Simulation summary

Zr<sub>2</sub>PS<sub>2</sub>(0001) slab (No. 166) | r²SCAN+rVV10 | surface energy 0.2 J/m2
Zn<sub>2</sub>SiO<sub>4</sub> (No. 122) | derived from HSE06, and from the study of self-trapping (r²SCAN+rVV10, with the carrier's self-interaction removed), with any spin-orbit correction | calculated conduction band minimum relative to the small hole polaron level, with any spin-orbit correction to E<sub>g</sub> 3.29 eV
Rb<sub>2</sub>ZnSnSe<sub>4</sub> (No. 121) | r²SCAN | density ρ 4.70 g/cm3 | energy relative to competing phases 12 meV/atom | energy of cohesion 3.05 eV atom⁻¹
ordered InSb<sub>0.75</sub>As<sub>0.25</sub>(210) slab (No. 215) | r²SCAN+rVV10 | surface energy 0.7 J/m2
Ge<sub>3</sub>TeS<sub>2</sub> (No. 156) | r²SCAN, over all directions | average electron effective mass 0.22 mₑ
Na2ZnSiS4 (I-4) | r²SCAN | E<sub>b</sub> (hydrogenic donor) 78.8 meV | a<sub>B</sub>* of a hydrogen-like donor 11.4 Å | static permittivity ε<sub>s</sub> in the screened Coulomb potential of a point charge 8.2
NiRhAs (No. 99) | r²SCAN | E<sub>form</sub> -0.2 eV atom⁻¹
alpha-Ge<sub>3</sub>N<sub>4</sub>, Sc replacing Ge | the study of a defect (r²SCAN, against HSE06's band edges, with one trapped carrier's self-interaction removed) | energy of formation of the defect with the Fermi energy at the gap centre, in the growth limit that favours it 2.05 eV
MoAl<sub>35</sub>As<sub>18</sub>P<sub>18</sub> (No. 6) | r²SCANh | atomic volume 22 A^3/atom
ScMoGe(101) slab (No. 62) | the study of a molecule's splitting in DFT (r²SCAN, on a path from the gas that only a learned potential relaxed) (remark: on (101)) | activation barrier E<sub>a</sub> for dissociative adsorption of H<sub>2</sub>(g) calculated with the r2SCAN functional 0 eV
KMgP (No. 129) | r²SCAN | E<sub>form</sub> -0.8 eV atom⁻¹
Ag16Be7NiGe8S32 (C2) | r²SCAN (remark: the magnetic order is undecided) | magnetic moment 0.0 Bohr magnetons per atom
Fe2Pt3 (Fdd2), (151) surface | r²SCAN | surface energy 1.8 J/m2
NiTi<sub>2</sub>O<sub>5</sub> (No. 63), neutral O vacancy | r²SCAN | change in total supercell magnetisation on introducing a vacancy 1.98 Bohr magnetons
Zr2Si (P-62m) | r²SCAN | compression modulus 130 GPa
Al10Ge2O19 (Cmc21), (041) surface | r²SCAN (remark: may be polar) | surface energy 1.6 J/m2